Simulation summary

Compound  System  Method  Remark  Reaction energy for incorporation (negative = exothermic) [eV]
2×1-reconstructed clean Ge(001)  reaction Bi (adatom) + Ge (top layer) → Bi (top layer) + Ge (adatom) (incorporation of an adatom), 2.56 nm² simulation cell  r2SCAN+rVV10  not checked against measurements  -0.22